Simulation summary

Calculations on the neutral point defect Te_Se in Zn3SeTe2 (P3m1, no. 156) (24 atoms per supercell, pure elements as reference) with GGA-PBE yield a formation energy of 0.39 eV.

Calculations on a neutral Nb-on-Li antisite in Li2TaNbO6 (Amm2) (30-atom cell, from the pure elements) with vdW-DF-cx (remark: doubtful: it includes the strain energy of another functional's geometry) yield a formation energy of 3.31 eV.

With DFT-LDA, we obtain for the neutral point defect V_Cd in CdZn5 (P-6m2, no. 187) (cadmium-rich, 24 atoms/cell) (remark: doubtful: it includes the strain energy of another functional's geometry) a formation energy of 0.78 eV.

With PET-OMat-S (machine-learned potential), we obtain for the neutral point defect V_Zn in ordered Cd0.5Zn0.5Se (P-4m2, no. 115) (+3% biaxial (001) strain, 32-atom supercell, elemental reference states) a formation energy of 3.16 eV.

Calculations on the neutral point defect Al_i in AuAlC2N4 (C2/m, no. 12) (24 atoms per supercell, pure elements as reference) with revPBE (remark: doubtful: it includes the strain energy of another functional's geometry) yield a formation energy of 2.18 eV.

With GGA-PBE, we obtain for the neutral point defect V_Sb in GeSb2Te4 (R-3m, no. 166) (28 atoms per supercell, pure elements as reference) a formation energy of 0.60 eV.

With GGA-PBEsol, we obtain for the neutral point defect V_O (site 3 of 6) in ordered Hf0.75Zr0.25O2 (Pmm2, no. 25) (24 atoms per supercell, pure elements as reference) a formation energy of 6.14 eV.

Calculations on a neutral Mo-on-Se antisite in MoSSe (P-6m2) (24-atom cell, from the pure elements) with rev-vdW-DF2 yield a formation energy of 4.73 eV.

With DFT-LDA, we obtain for the neutral point defect F_i in diamond cubic Si (32 atoms per supercell, pure elements as reference) (remark: doubtful: it includes the strain energy of another functional's geometry) a formation energy of -1.91 eV.

Calculations on the neutral point defect V_Te in zinc blende ZnTe (tellurium-rich, 32 atoms/cell) with SCAN (remark: doubtful: it includes the strain energy of another functional's geometry) yield a formation energy of 3.34 eV.

With LAK, we obtain for the neutral point defect V_Zr in ordered Zr0.5Ti0.5O2 (I-4m2, no. 119) (30 atoms per supercell, pure elements as reference) (remark: doubtful: it includes the strain energy of another functional's geometry) a formation energy of 17.47 eV.

Calculations on a neutral B vacancy (site 3 of 3) in GaB5As6 (Pmm2) (24-atom cell, from the pure elements) with DFT-LDA yield a formation energy of 2.02 eV.